{"compound": "F₉KMg₂Rb₃", "space_group": "P3̄m1, trigonal", "method": "r2SCAN", "computed E_gap [eV]": 0.00}
{"compound": "HfK₃La₃S₈", "space_group": "R3̄m, rhombohedral", "method": "HSE06", "computed E_gap [eV]": 3.01}
{"compound": "GeAsSe", "space_group": "Pnna", "method": "HSE06", "computed E_gap [eV]": 2.27}
{"compound": "C₁₄H₄N₂O₈Zn₂", "space_group": "P4₂/mnm, tetragonal", "method": "HSE06", "computed E_gap [eV]": 4.02}
{"compound": "aluminum orthoarsenate", "space_group": "I4̄, tetragonal", "method": "HSE06", "computed E_gap [eV]": 6.61}
{"compound": "AlCu₃Te₄", "space_group": "P4̄3m, cubic", "method": "HSE06", "computed E_gap [eV]": 0.00}
{"compound": "Pd2HfSb", "space_group": "P4/mmm", "method": "r2SCAN", "computed E_gap [eV]": 0.00}
{"compound": "AlMn₃Te₆", "space_group": "Pm, monoclinic", "method": "HSE06", "computed E_gap [eV]": 0.00}
{"compound": "BaB2Se4", "space_group": "I4/m", "method": "HSE06", "computed E_gap [eV]": 3.16}
{"compound": "RbGe2VCl8", "space_group": "P-1", "method": "HSE06", "computed E_gap [eV]": 2.38}
{"compound": "BaGeHgSe₄", "space_group": "Ama2, orthorhombic", "experimental value": "band gap = 2.49 eV (orthorhombic)", "method": "HSE06", "computed E_gap [eV]": 2.12}
{"compound": "AlBa₅O₁₁Rh₂", "space_group": "Pnma, orthorhombic", "method": "r2SCAN", "computed E_gap [eV]": 0.14}
{"compound": "F₆OsYb", "space_group": "Fm3̄m, cubic", "method": "HSE06", "computed E_gap [eV]": 0.89}
{"compound": "Ga₂MgSn", "space_group": "P4/mmm, tetragonal", "method": "r2SCAN", "computed E_gap [eV]": 0.00}
{"compound": "F₆NiRu", "space_group": "R3̄, rhombohedral", "method": "HSE06", "computed E_gap [eV]": 2.45}
{"compound": "CdNa₂O₄Ti", "space_group": "I4̄, tetragonal", "method": "HSE06", "computed E_gap [eV]": 4.35}